| formula | space group | system | functional | remark | result |
|---|---|---|---|---|---|
| GaSb | F-43m | intrinsic stacking fault on (111), under 2% tensile biaxial strain in the plane | HSE06 on r2SCAN geometries | not checked against measurements; the cell has little or no gap | planar fault energy 54.2 mJ/m² |
| scandium- and niobium-codoped HfO2, space group Pbcn (No. 60), cation-site fractions 6.25% Sc and 6.25% Nb | - | fully relaxed Hf28Sc2Nb2O64 supercell, one special quasi-random structure | r²SCAN | not checked against measurements | total energy relative to the ferroelectric orthorhombic phase (Pca21) 11.9 meV per formula unit |
| Al2O3 (amorphous, 7.2 surface OH per nm²) | - | O atom (bonded to C, and to Al of the surface) of intact adsorbed hexafluoroacetylacetone (enol), at a coverage of 0.90/nm² | r2SCAN on r2SCAN+rVV10 geometries | one small patch, and a learned potential made the glass; the surface is metastable, as it has a lower form | ground-state Bader charge of O -1.28 e; final-state Bader charge of O, including the core-hole charge -0.77 e; number of electrons gained by the adsorbate on core-hole formation from Bader analysis, which overestimates the charge transfer 0.18 |
| the intermediate in the aqueous oxidation of the Si-H bond of Si(SiH3)(NH2)(OH)-H (a cluster model of silicon with nitrogen) by peracetic acid | - | 3 further explicit waters, etchant at 1 mol/L, multistep oxidation; at this point: adduct | ωB97M-V/SMD//B3LYP-D4 | - | WBI(Si–H_leaving) 0.84; IAO-derived charge of the silicon center 1.14 e; IAO charge q(H) of the leaving atom -0.20 e |